Calculated properties

We ran binary-encounter-Bethe (BEB) theory on G0W0 levels//ωB97X-D3(BJ) on gaseous PtBr2(CO)2 (name: dibromodicarbonylplatinum) (remark: not checked against measurements) and found that its k_ion (Maxwellian electrons, kBT = 2 eV) is 7.3e-16 m³/s, its k_ion (Maxwellian electrons, kBT = 3 eV) is 5.5e-15 m³/s, its k_ion (Maxwellian electrons, kBT = 5 eV) is 3.2e-14 m³/s and its k_ion (Maxwellian electrons, kBT = 10 eV) is 1.5e-13 m³/s.
When gaseous La(vinyl)Cl2 (name: dichloro(vinyl)lanthanum) is calculated with binary-encounter-Bethe (BEB) theory on G0W0 levels//ωB97X-D3(BJ) (remark: not checked against measurements), the k_ion (Maxwellian electrons, kBT = 2 eV) is 5.7e-16 m³/s, the k_ion (Maxwellian electrons, kBT = 3 eV) is 4.7e-15 m³/s, the k_ion (Maxwellian electrons, kBT = 5 eV) is 2.9e-14 m³/s and the k_ion (Maxwellian electrons, kBT = 10 eV) is 1.4e-13 m³/s.
We ran binary-encounter-Bethe (BEB) theory on G0W0 levels//ωB97X-D3(BJ) on gaseous OtBu (name: tert-butoxyl radical) (remark: not checked against measurements) and found that its k_ion (Maxwellian electrons, kBT = 2 eV) is 1.5e-16 m³/s, its k_ion (Maxwellian electrons, kBT = 3 eV) is 1.6e-15 m³/s, its k_ion (Maxwellian electrons, kBT = 5 eV) is 1.3e-14 m³/s and its k_ion (Maxwellian electrons, kBT = 10 eV) is 7.8e-14 m³/s.
When gaseous SiH2(CF3) (name: dihydrido(trifluoromethyl)silicon) is calculated with binary-encounter-Bethe (BEB) theory on G0W0 levels//ωB97X-D3(BJ) (remark: not checked against measurements), the k_ion (Maxwellian electrons, kBT = 2 eV) is 1.3e-16 m³/s, the k_ion (Maxwellian electrons, kBT = 3 eV) is 1.1e-15 m³/s, the k_ion (Maxwellian electrons, kBT = 5 eV) is 8.2e-15 m³/s and the k_ion (Maxwellian electrons, kBT = 10 eV) is 4.9e-14 m³/s.
When gaseous SbO(OH)2 (name: dihydroxooxoantimony) is calculated with binary-encounter-Bethe (BEB) theory on Hartree-Fock orbitals with an ωB97M-V threshold (remark: not checked against measurements), the k_ion (Maxwellian electrons, kBT = 2 eV) is 1e-16 m³/s.
We ran binary-encounter-Bethe (BEB) theory on G0W0 levels//ωB97X-D3(BJ) on gaseous HfMe(NMe2) (name: (dimethylamido)(methyl)hafnium) (remark: not checked against measurements; the spin-orbit correction may lower a closed shell slightly too much) and found that its k_ion (Maxwellian electrons, kBT = 2 eV) is 2.7e-15 m³/s, its k_ion (Maxwellian electrons, kBT = 3 eV) is 1.2e-14 m³/s, its k_ion (Maxwellian electrons, kBT = 5 eV) is 4.6e-14 m³/s and its k_ion (Maxwellian electrons, kBT = 10 eV) is 1.7e-13 m³/s.
When gaseous WF5(NH2) (name: amidopentafluorotungsten) is calculated with binary-encounter-Bethe (BEB) theory on G0W0 levels//ωB97X-D3(BJ) (remark: not checked against measurements), the k_ion (Maxwellian electrons, kBT = 2 eV) is 5.3e-17 m³/s, the k_ion (Maxwellian electrons, kBT = 3 eV) is 7.4e-16 m³/s, the k_ion (Maxwellian electrons, kBT = 5 eV) is 7.5e-15 m³/s and the k_ion (Maxwellian electrons, kBT = 10 eV) is 5.6e-14 m³/s.
When gaseous SnMeI2 (name: diiodo(methyl)tin) is calculated with binary-encounter-Bethe (BEB) theory on G0W0 levels//ωB97X-D3(BJ) (remark: not checked against measurements), the k_ion (Maxwellian electrons, kBT = 2 eV) is 1.2e-15 m³/s, the k_ion (Maxwellian electrons, kBT = 3 eV) is 8e-15 m³/s, the k_ion (Maxwellian electrons, kBT = 5 eV) is 4.2e-14 m³/s and the k_ion (Maxwellian electrons, kBT = 10 eV) is 1.8e-13 m³/s.
We ran binary-encounter-Bethe (BEB) theory on G0W0 levels//ωB97X-D3(BJ) on gaseous Mo(allyl) (name: (allyl)molybdenum) (remark: not checked against measurements) and found that its k_ion (Maxwellian electrons, kBT = 2 eV) is 2.3e-15 m³/s, its k_ion (Maxwellian electrons, kBT = 3 eV) is 1.1e-14 m³/s, its k_ion (Maxwellian electrons, kBT = 5 eV) is 4.5e-14 m³/s and its k_ion (Maxwellian electrons, kBT = 10 eV) is 1.6e-13 m³/s.
We ran binary-encounter-Bethe (BEB) theory on G0W0 levels//ωB97X-D3(BJ) on gaseous CoCp(CO)2 (name: dicarbonyl(cyclopentadienyl)cobalt) (remark: not checked against measurements) and found that its k_ion (Maxwellian electrons, kBT = 2 eV) is 8e-16 m³/s, its k_ion (Maxwellian electrons, kBT = 3 eV) is 4.9e-15 m³/s, its k_ion (Maxwellian electrons, kBT = 5 eV) is 2.8e-14 m³/s and its k_ion (Maxwellian electrons, kBT = 10 eV) is 1.4e-13 m³/s.
We ran binary-encounter-Bethe (BEB) theory on G0W0 levels//ωB97X-D3(BJ) on gaseous RhFCl (name: chlorofluororhodium) (remark: not checked against measurements) and found that its k_ion (Maxwellian electrons, kBT = 2 eV) is 1.7e-16 m³/s, its k_ion (Maxwellian electrons, kBT = 3 eV) is 1.7e-15 m³/s, its k_ion (Maxwellian electrons, kBT = 5 eV) is 1.2e-14 m³/s and its k_ion (Maxwellian electrons, kBT = 10 eV) is 6.5e-14 m³/s.
When gaseous ZnCl(OCH2CF3) (name: chloro(2,2,2-trifluoroethoxo)zinc) is calculated with binary-encounter-Bethe (BEB) theory on G0W0 levels//ωB97X-D3(BJ) (remark: not checked against measurements), the k_ion (Maxwellian electrons, kBT = 2 eV) is 1.6e-16 m³/s, the k_ion (Maxwellian electrons, kBT = 3 eV) is 1.6e-15 m³/s, the k_ion (Maxwellian electrons, kBT = 5 eV) is 1.3e-14 m³/s and the k_ion (Maxwellian electrons, kBT = 10 eV) is 7.8e-14 m³/s.
We ran binary-encounter-Bethe (BEB) theory on G0W0 levels//ωB97X-D3(BJ) on gaseous Ir(Me-amd)(CO) (name: carbonyl(N,N'-dimethylacetamidinato)iridium) (remark: not checked against measurements) and found that its k_ion (Maxwellian electrons, kBT = 2 eV) is 2e-15 m³/s, its k_ion (Maxwellian electrons, kBT = 3 eV) is 1.1e-14 m³/s, its k_ion (Maxwellian electrons, kBT = 5 eV) is 5e-14 m³/s and its k_ion (Maxwellian electrons, kBT = 10 eV) is 2.1e-13 m³/s.
We ran binary-encounter-Bethe (BEB) theory on G0W0 levels//ωB97X-D3(BJ) on gaseous Ti(SiH3)Cl3 (name: trichloro(silyl)titanium) (remark: not checked against measurements) and found that its k_ion (Maxwellian electrons, kBT = 2 eV) is 3.5e-16 m³/s, its k_ion (Maxwellian electrons, kBT = 3 eV) is 3.4e-15 m³/s, its k_ion (Maxwellian electrons, kBT = 5 eV) is 2.5e-14 m³/s and its k_ion (Maxwellian electrons, kBT = 10 eV) is 1.3e-13 m³/s.
We ran binary-encounter-Bethe (BEB) theory on G0W0 levels//ωB97X-D3(BJ) on gaseous CrO2(OH)2 (name: dihydroxodioxochromium) (remark: not checked against measurements) and found that its k_ion (Maxwellian electrons, kBT = 2 eV) is 8.7e-17 m³/s, its k_ion (Maxwellian electrons, kBT = 3 eV) is 1e-15 m³/s, its k_ion (Maxwellian electrons, kBT = 5 eV) is 8.7e-15 m³/s and its k_ion (Maxwellian electrons, kBT = 10 eV) is 5.5e-14 m³/s.
We ran binary-encounter-Bethe (BEB) theory on G0W0 levels//ωB97X-D3(BJ) on gaseous Zr(NMe2)2(OH)2 (name: bis(dimethylamido)dihydroxozirconium) (remark: not checked against measurements) and found that its k_ion (Maxwellian electrons, kBT = 2 eV) is 9.8e-16 m³/s, its k_ion (Maxwellian electrons, kBT = 3 eV) is 6.6e-15 m³/s, its k_ion (Maxwellian electrons, kBT = 5 eV) is 3.9e-14 m³/s and its k_ion (Maxwellian electrons, kBT = 10 eV) is 1.9e-13 m³/s.
We ran binary-encounter-Bethe (BEB) theory on G0W0 levels//ωB97X-D3(BJ) on gaseous SrMe (name: methylstrontium) (remark: not checked against measurements) and found that its k_ion (Maxwellian electrons, kBT = 2 eV) is 4.3e-15 m³/s, its k_ion (Maxwellian electrons, kBT = 3 eV) is 1.5e-14 m³/s, its k_ion (Maxwellian electrons, kBT = 5 eV) is 4.6e-14 m³/s and its k_ion (Maxwellian electrons, kBT = 10 eV) is 1.3e-13 m³/s.
We ran binary-encounter-Bethe (BEB) theory on G0W0 levels//ωB97X-D3(BJ) on gaseous Ni(OH)(Me-amd) (name: (N,N'-dimethylacetamidinato)(hydroxo)nickel) (remark: not checked against measurements) and found that its k_ion (Maxwellian electrons, kBT = 2 eV) is 6.3e-16 m³/s, its k_ion (Maxwellian electrons, kBT = 3 eV) is 4.4e-15 m³/s, its k_ion (Maxwellian electrons, kBT = 5 eV) is 2.6e-14 m³/s and its k_ion (Maxwellian electrons, kBT = 10 eV) is 1.3e-13 m³/s.
When gaseous VS2 (name: vanadium disulfide) is calculated with binary-encounter-Bethe (BEB) theory on G0W0 levels//ωB97X-D3(BJ) (remark: not checked against measurements), the k_ion (Maxwellian electrons, kBT = 2 eV) is 7.3e-16 m³/s, the k_ion (Maxwellian electrons, kBT = 3 eV) is 4.9e-15 m³/s, the k_ion (Maxwellian electrons, kBT = 5 eV) is 2.6e-14 m³/s and the k_ion (Maxwellian electrons, kBT = 10 eV) is 1.1e-13 m³/s.
We ran binary-encounter-Bethe (BEB) theory on G0W0 levels//ωB97X-D3(BJ) on gaseous Zn(OH)(Me-amd) (name: (N,N'-dimethylacetamidinato)(hydroxo)zinc) (remark: not checked against measurements) and found that its k_ion (Maxwellian electrons, kBT = 2 eV) is 5.9e-16 m³/s, its k_ion (Maxwellian electrons, kBT = 3 eV) is 4.1e-15 m³/s, its k_ion (Maxwellian electrons, kBT = 5 eV) is 2.5e-14 m³/s and its k_ion (Maxwellian electrons, kBT = 10 eV) is 1.3e-13 m³/s.
When gaseous IrCp(vtms)(CO) (name: carbonyl(cyclopentadienyl)(vinyltrimethylsilane)iridium) is calculated with binary-encounter-Bethe (BEB) theory on Hartree-Fock orbitals with an ωB97M-V threshold (remark: not checked against measurements), the k_ion (Maxwellian electrons, kBT = 2 eV) is 1.2e-15 m³/s, the k_ion (Maxwellian electrons, kBT = 3 eV) is 7.9e-15 m³/s, the k_ion (Maxwellian electrons, kBT = 5 eV) is 4.7e-14 m³/s and the k_ion (Maxwellian electrons, kBT = 10 eV) is 2.4e-13 m³/s.
We ran binary-encounter-Bethe (BEB) theory on G0W0 levels//ωB97X-D3(BJ) on gaseous Hf(OMe)4(OMe2) (name: (dimethyl ether)tetramethoxohafnium) (remark: not checked against measurements) and found that its k_ion (Maxwellian electrons, kBT = 2 eV) is 7.6e-16 m³/s, its k_ion (Maxwellian electrons, kBT = 3 eV) is 6.2e-15 m³/s, its k_ion (Maxwellian electrons, kBT = 5 eV) is 4.1e-14 m³/s and its k_ion (Maxwellian electrons, kBT = 10 eV) is 2.2e-13 m³/s.
When gaseous SbClBr2 (name: dibromochloroantimony) is calculated with binary-encounter-Bethe (BEB) theory on G0W0 levels//ωB97X-D3(BJ) (remark: not checked against measurements), the k_ion (Maxwellian electrons, kBT = 2 eV) is 5.1e-16 m³/s, the k_ion (Maxwellian electrons, kBT = 3 eV) is 4.3e-15 m³/s, the k_ion (Maxwellian electrons, kBT = 5 eV) is 2.8e-14 m³/s and the k_ion (Maxwellian electrons, kBT = 10 eV) is 1.3e-13 m³/s.
We ran binary-encounter-Bethe (BEB) theory on Hartree-Fock orbitals with an ωB97M-V threshold on gaseous TeMe(OSiMe3) (name: methyl(trimethylsiloxo)tellurium) (remark: not checked against measurements) and found that its k_ion (Maxwellian electrons, kBT = 2 eV) is 9.2e-16 m³/s, its k_ion (Maxwellian electrons, kBT = 3 eV) is 5.7e-15 m³/s, its k_ion (Maxwellian electrons, kBT = 5 eV) is 3.2e-14 m³/s and its k_ion (Maxwellian electrons, kBT = 10 eV) is 1.5e-13 m³/s.
When gaseous Pt(CO)4 (name: tetracarbonylplatinum) is calculated with binary-encounter-Bethe (BEB) theory on G0W0 levels//ωB97X-D3(BJ) (remark: not checked against measurements), the k_ion (Maxwellian electrons, kBT = 2 eV) is 5.2e-16 m³/s, the k_ion (Maxwellian electrons, kBT = 3 eV) is 3.6e-15 m³/s, the k_ion (Maxwellian electrons, kBT = 5 eV) is 2.2e-14 m³/s and the k_ion (Maxwellian electrons, kBT = 10 eV) is 1.1e-13 m³/s.
When gaseous WClBr3 (name: tribromochlorotungsten) is calculated with binary-encounter-Bethe (BEB) theory on G0W0 levels//ωB97X-D3(BJ) (remark: not checked against measurements), the k_ion (Maxwellian electrons, kBT = 2 eV) is 7.7e-16 m³/s, the k_ion (Maxwellian electrons, kBT = 3 eV) is 5.9e-15 m³/s, the k_ion (Maxwellian electrons, kBT = 5 eV) is 3.6e-14 m³/s and the k_ion (Maxwellian electrons, kBT = 10 eV) is 1.7e-13 m³/s.
We ran binary-encounter-Bethe (BEB) theory on G0W0 levels//ωB97X-D3(BJ) on gaseous GaCp3 (name: tris(cyclopentadienyl)gallium) (remark: not checked against measurements) and found that its k_ion (Maxwellian electrons, kBT = 2 eV) is 2e-15 m³/s, its k_ion (Maxwellian electrons, kBT = 3 eV) is 1.2e-14 m³/s, its k_ion (Maxwellian electrons, kBT = 5 eV) is 6.7e-14 m³/s and its k_ion (Maxwellian electrons, kBT = 10 eV) is 3.1e-13 m³/s.
When gaseous GeMe(OH) (name: hydroxo(methyl)germanium) is calculated with binary-encounter-Bethe (BEB) theory on G0W0 levels//ωB97X-D3(BJ) (remark: not checked against measurements), the k_ion (Maxwellian electrons, kBT = 2 eV) is 3.6e-16 m³/s, the k_ion (Maxwellian electrons, kBT = 3 eV) is 2.4e-15 m³/s, the k_ion (Maxwellian electrons, kBT = 5 eV) is 1.4e-14 m³/s and the k_ion (Maxwellian electrons, kBT = 10 eV) is 6.8e-14 m³/s.
When gaseous GeF4(NH3) (name: amminetetrafluorogermanium) is calculated with binary-encounter-Bethe (BEB) theory on G0W0 levels//ωB97X-D3(BJ) (remark: not checked against measurements), the k_ion (Maxwellian electrons, kBT = 2 eV) is 3.2e-17 m³/s, the k_ion (Maxwellian electrons, kBT = 3 eV) is 5.3e-16 m³/s, the k_ion (Maxwellian electrons, kBT = 5 eV) is 5.9e-15 m³/s and the k_ion (Maxwellian electrons, kBT = 10 eV) is 4.5e-14 m³/s.
When gaseous SnBr (name: tin monobromide) is calculated with binary-encounter-Bethe (BEB) theory on G0W0 levels//ωB97X-D3(BJ) (remark: not checked against measurements), the k_ion (Maxwellian electrons, kBT = 2 eV) is 1.1e-15 m³/s, the k_ion (Maxwellian electrons, kBT = 3 eV) is 5.7e-15 m³/s, the k_ion (Maxwellian electrons, kBT = 5 eV) is 2.6e-14 m³/s and the k_ion (Maxwellian electrons, kBT = 10 eV) is 9.7e-14 m³/s.
When gaseous AlH2(NMe3) (name: dihydrido(trimethylamine)aluminium) is calculated with binary-encounter-Bethe (BEB) theory on G0W0 levels//ωB97X-D3(BJ) (remark: not checked against measurements), the k_ion (Maxwellian electrons, kBT = 2 eV) is 1.6e-15 m³/s, the k_ion (Maxwellian electrons, kBT = 3 eV) is 7.2e-15 m³/s, the k_ion (Maxwellian electrons, kBT = 5 eV) is 3.2e-14 m³/s and the k_ion (Maxwellian electrons, kBT = 10 eV) is 1.3e-13 m³/s.
When gaseous MnCp(CO)(OH2) (name: aqua(carbonyl)(cyclopentadienyl)manganese) is calculated with binary-encounter-Bethe (BEB) theory on G0W0 levels//ωB97X-D3(BJ) (remark: not checked against measurements; a ground state's spin is unsure), the k_ion (Maxwellian electrons, kBT = 2 eV) is 1.5e-15 m³/s, the k_ion (Maxwellian electrons, kBT = 3 eV) is 7.5e-15 m³/s, the k_ion (Maxwellian electrons, kBT = 5 eV) is 3.6e-14 m³/s and the k_ion (Maxwellian electrons, kBT = 10 eV) is 1.6e-13 m³/s.